First-principles data

crystal  system  method  remark  mean absolute nuclear quadrupole coupling constant C_Q of oxygen-17 across the 3 sites bonded to 2 indium and 2 zinc neighbours [MHz]  size of the quadrupole coupling C_Q of ¹⁷O (mean over the 4 sites where it's bonded to 3 In) [MHz]  size of the quadrupole coupling C_Q of ¹⁷O (mean over the 3 sites where it's bonded to 1 In, 1 Ga and 1 Zn) [MHz]
amorphous InGaZnO4 (cooled at 270 K/ps)  O atom (of those within 4 Å) whose 1s level changes most at an O vacancy (charge 0)  LAK on r²SCAN geometries  such values missed their lab check; a learned potential made the glass; some sites may ionize in a larger cell; some sites aren't minima in HSE06; some sites include a lasting rearrangement of the glass  2.12  3.70  4.65